Calculated properties

Ba₂TiSnO₆ (P4/mmm, #123), biaxially strained by +1% in the (001) plane | r2SCAN | strain perpendicular to the (001) plane: -0.647 %
GeAsSe, sheet | revPBE | computed min. direct gap: 1.962 eV